First-principles data

DFT-PBEsol gives cubic Ba<sub>3</sub>GaO (space group Pm-3m) a D(E) averaged from about 0.2 eV below to about 0.2 eV above E<sub>F</sub> of 0.940 states/eV per atom, a VRH shear modulus G of 17.75 GPa, a Young's modulus (Voigt–Reuss–Hill average) of 45.90 GPa, a C11 of 62.33 GPa, a C12 of 24.37 GPa and a C44 of 16.97 GPa.
DFT (LDA) gives hexagonal SrAg<sub>4</sub>Zn (space group P-6m2) (remark: doubtful) a D(E) averaged from about 0.2 eV below to about 0.2 eV above E<sub>F</sub> of 0.455 states/eV per atom.
DFT (LDA) gives hexagonal CoGa<sub>2</sub>Al<sub>6</sub> (space group P-62m) a D(E) averaged from about 0.2 eV below to about 0.2 eV above E<sub>F</sub> of 0.301 states/eV per atom.
DFT (LDA) predicts that AlCu5 (space group P2/m) has a D(E) averaged from about 0.2 eV below to about 0.2 eV above E<sub>F</sub> of 0.286 states/eV per atom.
TM predicts that tetragonal VCr<sub>5</sub>Sn<sub>2</sub> (space group P-4m2) (at the lattice parameters of VMo<sub>5</sub>Sn<sub>2</sub>) (remark: doubtful) has a D(E) averaged from about 0.2 eV below to about 0.2 eV above E<sub>F</sub> of 0.967 states/eV per atom, a spin polarization near E<sub>F</sub> of 23.45 % and a largest single-site spin moment (m<sub>max</sub>) of 2.633 μB.
DFT-PBEsol gives Ag2SmGe2 (space group I4/mmm) (+2% (001) biaxial strain) a D(E) averaged from about 0.2 eV below to about 0.2 eV above E<sub>F</sub> of 2.381 states/eV per atom, a spin polarization near E<sub>F</sub> of 87.93 %, a largest single-site spin moment (m<sub>max</sub>) of 5.437 μB, a strain energy of 4.915 meV atom⁻¹ and an avg. in-plane stress (+ = tension) of 2.081 GPa.
r2SCAN+rVV10 predicts that an isolated sheet of ordered NbS<sub>1.5</sub>Te<sub>0.5</sub> (uniaxially strained by +1.6% along a shortest lattice vector) has a D(E) averaged from about 0.2 eV below to about 0.2 eV above E<sub>F</sub> of 0.723 states/eV per atom.
hybrid DFT (HSE06) predicts that HfZrSnTe6 (space group P3m1, #156) has a D(E) averaged from about 0.2 eV below to about 0.2 eV above E<sub>F</sub> of 0.119 states/eV per atom.
HISS predicts that hexagonal CoPtCu<sub>6</sub> (space group P-6m2) (at the lattice parameters of CoPtNi<sub>6</sub>) has a D(E) averaged from about 0.2 eV below to about 0.2 eV above E<sub>F</sub> of 0.201 states/eV per atom, a spin polarization near E<sub>F</sub> of -3.78 % and a largest single-site spin moment (m<sub>max</sub>) of 2.009 μB.
HSEsol predicts that hexagonal BaCo<sub>3</sub>Cu<sub>2</sub> (space group P6/mmm) has a D(E) averaged from about 0.2 eV below to about 0.2 eV above E<sub>F</sub> of 0.292 states/eV per atom, a spin polarization near E<sub>F</sub> of -21.35 %, a VRH shear modulus G of 34.00 GPa, a Young's modulus (Voigt–Reuss–Hill average) of 89.37 GPa, a C11 of 125.5 GPa and a C12 of 67.78 GPa.
DFT (r2SCAN) predicts that trigonal AgAu<sub>2</sub>CuIn<sub>2</sub> (space group P3m1) has a D(E) averaged from about 0.2 eV below to about 0.2 eV above E<sub>F</sub> of 0.247 states/eV per atom.
rVV10 gives rhombohedral CuSnBi (space group R-3m) a D(E) averaged from about 0.2 eV below to about 0.2 eV above E<sub>F</sub> of 0.423 states/eV per atom, a VRH shear modulus G of 11.69 GPa, a Young's modulus (Voigt–Reuss–Hill average) of 32.71 GPa, a C11 of 72.51 GPa, a C12 of 41.40 GPa and a C13 of 50.18 GPa.